First-principles data

Compound & Symmetry & Theory & Result \\
\hline
Sr2AgAu2 & Immm & r²SCAN & electric field gradient V$_{zz}$ at Sr -2.82 ×10²¹ V/m²; EFG asymmetry parameter η at the Sr site 0.89; modulus of the strontium nuclear quadrupole coupling e²Qq/h 20.8 MHz; highest pure quadrupole resonance frequency of strontium 3.23 MHz; electric field gradient V$_{zz}$ at Ag 11.1 ×10²¹ V/m²; EFG asymmetry parameter η at the Ag site 0.32 \\
Y$_{6}$CoZn & I4/mmm, no. 139 & r²SCAN & electric field gradient V$_{zz}$ at Co 0.34 ×10²¹ V/m²; EFG asymmetry parameter η at the Co site 0.46; modulus of the cobalt nuclear quadrupole coupling e²Qq/h 3.46 MHz; highest pure quadrupole resonance frequency of cobalt 0.726 MHz; electric field gradient V$_{zz}$ at Zn 0.93 ×10²¹ V/m²; EFG asymmetry parameter η at the Zn site 0.69 \\